Computed values

Compound, Case, Method, Remark, Mean d(M–O_4c) at the P⁻ surface [Å], "avg. O Bader charge (bound to 4 cations, negative polar face) [e]"
a free-standing (100) film of 6 cation layers cut from polar orthorhombic (Pca21) Hf0.5Zr0.5O2, "polar axis c, Hf and Zr in alternate planes, with 2 NH3 taken up on each face per 26 Å² cell", r²SCAN+rVV10, not checked against measurements, 2.26, -1.36